Computed values

According to ωB97X-D3(BJ), gaseous In(allyl)Me2⁻ (doublet, anion of: (allyl)dimethylindium) has a shortest centre–ligand In–C bond distance of 2.223 angstrom, a maximum centre-to-ligand In–C distance of 3.851 angstrom, a C–In–C valence angle of 110 °, a smallest C-In-allyl angle of 90 degrees and a largest C-In-allyl angle of 94 degrees.